Simulation summary

compound, symmetry, theory, bulk modulus [GPa]
ordered Sn0.25Si0.75Se2, C2, PBEsol, 20
TiNa2TeO6, R-3, MACE-MPA-0 (machine-learned potential), 138
HfCu2Ba2S5, C2/m, PBEsol, 63
LiRbGeF6, P312, PBEsol, 28